Computed values

crystal; system; method; remark; quadrupole coupling eQVzz/h of ⁵⁹Co [MHz]
Ge; Co(Ge), at the measured lattice, charge -2, spin 3/2, about Td symmetry, nucleus: Co with 4 Ge at 2.35 to 2.36 Å, part of the defect and with the most spin; r2SCAN on HSE06 geometries; not checked against measurements; 0.00